{"formula": "Al3Ga4InSb8", "sg": "R3m, rhombohedral", "case": "Pb_Ga defect (site 4 of 4), 1 in every 16 substituted", "xc": "PET-OMat-S (machine-learned potential)", "ΔE_sub [eV]": 0.91}
{"formula": "Mo4Si3W", "sg": "I4/mcm, tetragonal", "xc": "r²SCAN", "calculated E_gap [eV]": 0.00}
{"formula": "Hf2Sn", "sg": "I4/mmm, tetragonal", "case": "(001) surface, thickness t = 19.2 Å", "xc": "vdW-DF-C09", "work function φ [eV]": 3.42}
{"formula": "Cs4Cl3Br", "sg": "Cmmm", "case": "S substituting for Cl (site 2 of 2), 1 in 12", "xc": "MACE-MPA-0 (machine-learned potential)", "ΔE_sub [eV]": 2.70}
{"formula": "Pt3S4SeTe", "case": "neutral Se_S defect (site 2 of 2) in a sheet, relative to the pure elements, supercell of 36 atoms", "xc": "r2SCAN+rVV10", "defect formation energy [eV]": 0.22}
{"formula": "Se3Sn2Sr", "case": "(010)-oriented film, thickness: approx. 11 Å, indexing: ordered cell", "xc": "optB88-vdW", "calculated E_gap [eV]": 0.96}
{"formula": "N3NbTa2", "sg": "P6_3/mmc, hexagonal", "xc": "SOGGA", "mean density of states in a window of roughly ±0.4 eV centred on EF [states/eV per atom]": 0.275}
{"formula": "In2N6Sc3Y", "sg": "C2, monoclinic", "case": "neutral V_N defect (site 3 of 3), relative to the pure elements, supercell of 36 atoms", "xc": "PBEsol", "defect formation energy [eV]": 2.78}
{"formula": "Br2Cs2I4Nb", "sg": "C2/m, monoclinic", "case": "(110) surface, thickness t = 13.6 Å", "xc": "TASK", "E_vac − E_VBM [eV]": 3.64}
{"formula": "CsI3Ni", "sg": "P6_3/mmc, hexagonal", "case": "(10-10) surface, thickness t = 20.5 Å", "xc": "HSEsol", "remark": "not the ground state", "net magnetization [μ_B/atom]": 0.40}
{"formula": "Co2Fe3Ni4Pt3", "sg": "Pm, monoclinic", "case": "neutral V_Co defect (next to 4 Fe, 5 Ni and 3 Pt), 24-atom supercell", "xc": "PBEsol", "average outward displacement of the defect's nearest neighbors [Å]": -0.010, "largest displacement of a host atom [Å]": 0.053}
{"formula": "MgRuO4", "sg": "P21/c", "case": "(001) surface, 5.0 Å film", "xc": "HSE12s", "remark": "doubtful: this k-mesh is coarse for a metal", "EA [eV]": 5.32}
{"formula": "CsLaTe2", "sg": "R-3m, rhombohedral", "case": "neutral V_La defect, 28-atom supercell", "xc": "HSE06", "calculated max. energy gap near EF [eV]": 1.873, "total magnetization of the cell [Bohr magnetons]": 3, "largest atomic spin magnetic moment [Bohr magnetons]": 0.373}
{"formula": "MoNi2", "case": "(001) film, about 8 Å thick ({0001} on the underlying hexagonal axes), with Cu for the outermost Ni", "xc": "PBEsol", "calculated E_gap [eV]": 0.00}
{"formula": "ordered HgSe0.5Te0.5", "sg": "R3m, rhombohedral", "xc": "r²SCAN", "unit-cell edge length a [Å]": 4.515, "c-axis lattice parameter [Å]": 44.15}
{"formula": "Al3GaIn2Sb6", "sg": "P-4m2, tetragonal", "xc": "HSE06", "calculated max. energy gap near EF [eV]": 1.149, "calculated energy gap between occupied and unoccupied states [eV]": 1.149}
{"formula": "LaYO4", "sg": "Cm", "case": "(010) surface, 5.9 Å film", "xc": "EV93", "EA [eV]": 1.37}
{"formula": "Mg3Pb4Se7", "sg": "C2/m, monoclinic", "xc": "r²SCAN", "CBM effective mass [m_0]": 0.24}
{"formula": "Al2GeMgN4", "sg": "Pm, monoclinic", "case": "S_N defect (next to 1 Al, 1 Ge and 2 Mg), 1 in every 16 substituted", "xc": "r²SCAN", "total magnetization of the cell [Bohr magnetons]": 1, "largest atomic spin magnetic moment [Bohr magnetons]": 0.145}
{"formula": "Br4I2IrLi2", "sg": "C2/m, monoclinic", "xc": "MACE-MPA-0 (machine-learned potential)", "remark": "doubtful: it includes the strain energy of another functional's geometry", "ΔHf [eV/atom]": -0.88}
{"formula": "ZrMo2ReS8", "sg": "Pmm2", "case": "Bi substituting for Mo (site 2 of 2), 1 in 4", "xc": "r²SCAN", "mean density of states in a window of roughly ±0.4 eV centred on EF [states/eV per atom]": 0.361}
{"formula": "ordered Si0.5Ge0.25Sn0.25", "sg": "I2_12_12_1, orthorhombic", "case": "neutral V_Ge defect, relative to the pure elements, supercell of 32 atoms", "xc": "PBEsol", "remark": "doubtful", "defect formation energy [eV]": 2.09}
{"formula": "Ca2O4SrZn", "sg": "Cmcm, orthorhombic", "case": "Al_Zn defect, 1 in every 4 substituted", "xc": "PBEsol", "ΔE_sub [eV]": -1.48}
{"formula": "IrSbTe", "sg": "P2_13, cubic", "xc": "PBEsol", "calculated E_gap [eV]": 0.56}
{"formula": "MnPt4Zn3", "sg": "Pmmm, orthorhombic", "xc": "HISS", "net magnetization [μ_B/atom]": 0.61}
{"formula": "Cs2Ag4BrCl5", "sg": "Amm2", "xc": "r²SCAN", "D_calc [g/cm3]": 4.206, "average distance from each atom to its closest neighbor [Å]": 2.751, "unit-cell edge length a [Å]": 5.742, "length of lattice vector b [Å]": 9.882, "c-axis lattice parameter [Å]": 13.28, "average distance from Br to its 2 nearest neighbors [Å]": 2.817}
{"formula": "Ta3NbP4", "sg": "Pmm2", "case": "neutral P vacancy (site 1 of 4), 32-atom cell, from the pure elements", "xc": "HSE06", "remark": "doubtful: it includes the strain energy of another functional's geometry", "defect formation energy [eV]": 4.74}
{"formula": "L12 Pd3Ti", "sg": "Pm-3m, cubic", "case": "Sc_Ti defect, dopant: Sc, 25%", "xc": "r²SCAN", "remark": "doubtful: the average over energy may be far from the value at the Fermi level itself, and can even change the other way", "mean density of states in a window of roughly ±0.4 eV centred on EF [states/eV per atom]": 0.235}
{"formula": "N4NbZr3", "sg": "R-3m, rhombohedral", "case": "(11-20) surface, thickness t = 8.0 Å", "xc": "optB88-vdW", "work function φ [eV]": 3.39}
{"formula": "CuPt7", "sg": "Fm-3m, cubic", "case": "Sn_Cu defect, 1 in every 4 substituted", "xc": "optB88-vdW", "remark": "doubtful: it includes the strain energy of another functional's geometry", "ΔE_sub [eV]": -0.92}
{"formula": "NpPt", "sg": "Cmcm, orthorhombic", "case": "(010) surface, thickness t = 5.1 Å", "xc": "PBEsol", "specific surface energy [J m-2]": 1.25}
{"formula": "Al8Ca3Y", "sg": "P3m1, trigonal", "case": "Sn_Al defect (site 3 of 4), 1 in every 24 substituted", "xc": "TASK", "mean density of states in a window of roughly ±0.4 eV centred on EF [states/eV per atom]": 0.441}